First-principles data

r²SCAN+rVV10 run on Q³ α-cristobalite SiO2(101) surface (4.9 SiOH nm⁻²), band of the O-H stretch of OH bonded to Hf (the 3rd highest in wavenumber of 3 such; one mode per cell) at the reacting site before the step Hf-O-H* + ZnEt2 → Hf-O-ZnEt* + C2H6 (earlier: HfCl4 binds at O-H and loses Cl as HCl, then H2O replaces the grafted group's Cl with OH, releasing HCl (three times)), 1.6 nm² cell (remark: not checked against measurements) finished: IR intensity per cell with the field normal to the surface = 19 km/mol
DFT (PBEsol) run on bare Ru(0001), band of the skeletal bend at C bonded to Ni and O (mixed with the skeletal bend at Ni bonded to three C and three Ru; 2 modes per cell) at the reacting site after the step Ni(CO)4 → Ni(CO)3* + CO*, 1.0 nm² cell (remark: not checked against measurements; the product may have lower forms) finished: IR intensity per cell with the field normal to the surface = 0.1 km/mol
DFT (PBEsol) run on β-Si3N4(0001) with 6.0 NH2/nm² and 6.0 NH/nm², band of the bend of NH bonded to two Si (mixed with the antisymmetric Si-N stretch of NH bonded to two Si; the higher in wavenumber of 2 such; one mode per cell) at the reacting site before the step N-H* + N-HfCl3* → (N)2HfCl2* + HCl (earlier: HfCl4 binds at N-H and loses Cl as HCl), 1.5 nm² cell (remark: not checked against measurements) finished: IR intensity per cell with the field normal to the surface = 7.6 km/mol
rev-vdW-DF2 run on CH3-terminated Si(111) (one CH3 per surface Si atom), band of the antisymmetric C-H stretch of CH3 bonded to Si (18 modes per cell), 1.2 nm² cell (remark: not checked against measurements) finished: IR intensity per cell with the field normal to the surface = 0.0 km/mol